Simulation summary

triclinic PdNiCo2Fe (P-1) (P-1 order with 80% unlike pairs) was studied in DFT (PBEsol), where its density of states within about 0.4 eV of the Fermi energy equals 1.062 states/eV per atom, its spin polarization P close to the Fermi level equals -55.75 % and its max. atomic spin moment m_s equals 2.595 μB.
trigonal VMoCr2N4 (P3m1) (P3m1 order with 4% unlike pairs) was studied in AM05, where its density of states within about 0.4 eV of the Fermi energy equals 0.574 states/eV per atom.